MACE-MPA-0 (machine-learned potential) predicts that HfPdRuGa intermetallic in F4̄3m (lattice fixed to that of HfPdNiGa) has an isotropic shear modulus μ (Hill approximation) of 36.13 GPa, a Hill-averaged Young's modulus of 102.5 GPa, a single-crystal elastic constant C11 of 222.2 GPa, a single-crystal elastic constant C12 of 201.9 GPa, a single-crystal elastic constant C44 of 78.32 GPa and a Hill-averaged Poisson ratio of 0.418.
MACE-MPA-0 (machine-learned potential) predicts that Cd₃PrBi₂ intermetallic in P3̄m1 has an isotropic shear modulus μ (Hill approximation) of 12.40 GPa, a Hill-averaged Young's modulus of 34.09 GPa, a single-crystal elastic constant C11 of 66.41 GPa, a single-crystal elastic constant C12 of 47.71 GPa, a single-crystal elastic constant C13 of 30.55 GPa and a single-crystal elastic constant C33 of 60.53 GPa.
PBEsol predicts that CdLi₂SiSe₂Te₂ in Fmm2 has an isotropic shear modulus μ (Hill approximation) of 12.26 GPa, a Hill-averaged Young's modulus of 32.71 GPa, a Hill-averaged Poisson ratio of 0.334, a longitudinal wave speed cL in a polycrystal of 3.322 km s⁻¹ and a vt (polycrystal) of 1.659 km s⁻¹.
SevenNet-l3i5+D3(BJ) (machine-learned potential) predicts that C14H20AgF12N2O2 in P2/c has an isotropic shear modulus μ (Hill approximation) of 3.48 GPa, a Hill-averaged Young's modulus of 8.90 GPa and a Hill-averaged Poisson ratio of 0.278.
GFN1-xTB (tight binding) gives Ga₇P₄As₃ in R3m an isotropic shear modulus μ (Hill approximation) of 34.93 GPa, a Hill-averaged Young's modulus of 88.54 GPa, a single-crystal elastic constant C11 of 115.9 GPa, a single-crystal elastic constant C12 of 40.62 GPa, a single-crystal elastic constant C13 of 33.58 GPa and a single-crystal elastic constant C33 of 123.5 GPa.
MACE-MPA-0 (machine-learned potential) gives CoNiAl₆ intermetallic in P6̄m2 an isotropic shear modulus μ (Hill approximation) of 35.28 GPa, a Hill-averaged Young's modulus of 96.91 GPa, a single-crystal elastic constant C11 of 175.3 GPa, a single-crystal elastic constant C12 of 150.5 GPa, a single-crystal elastic constant C13 of 52.28 GPa and a single-crystal elastic constant C33 of 288.5 GPa.
PET-OMat-S (machine-learned potential) predicts that SrPdFeAl5 in Imm2 has an isotropic shear modulus μ (Hill approximation) of 37.31 GPa, a Hill-averaged Young's modulus of 94.11 GPa, a Hill-averaged Poisson ratio of 0.261, a longitudinal wave speed cL in a polycrystal of 5.199 km s⁻¹, a vt (polycrystal) of 2.955 km s⁻¹ and a Debye temperature derived from elastic moduli of 368.5 K.
LDA gives Al₂SbBi in P4̄m2 (lattice fixed to that of Ga₂SbBi) an isotropic shear modulus μ (Hill approximation) of 27.71 GPa, a Hill-averaged Young's modulus of 71.06 GPa, a single-crystal elastic constant C11 of 96.98 GPa, a single-crystal elastic constant C12 of 24.49 GPa and a single-crystal elastic constant C13 of 41.86 GPa.